Calculated properties

With GLLB-SC, we obtain for rhombohedral magnesium germanium nitride in R3̄m a directionally averaged hole effective mass (harmonic mean) of 0.759 m_e. Calculations on tetragonal Ba₂ZrTiO₆ in P4/mmm (at 4 GPa) with DFT-PBEsol yield a volume of 13.4 Å³ per atom. Calculations on rhombohedral HTaO₃ in R3̄c with DFT-r2SCAN yield a density ρ of 8.565 g cm⁻³, an avg. NN distance r_NN of 1.567 Å, an a-axis lattice constant of 4.648 Å, a lattice parameter c of 14.29 Å and an average H-site bond length (6 nearest neighbors) of 2.164 Å. With DFT-PBE, we obtain for hexagonal K₂Hg₂AsSb in P6̄m2 a heat of formation of -0.35 eV atom⁻¹.